- W2HfTiO8 (Pmmm): SCAN (remark: doubtful: it includes the strain energy of another functional's geometry) formation energy referenced to the Pmmm phases of WTiO₄ and WHfO₄ 3.218 meV per atom